Computed values

Formula & Theory & Remark & Reaction threshold energy from thermochemistry at 0 K [eV] \\
\hline
the gas-phase dissociative ionization e⁻ + OsO2F2 → OsOF2 + O⁺ + 2 e⁻ & B2GP-PLYP-D3(BJ)//ωB97X-D3(BJ) & not checked against measurements & 18.54 \\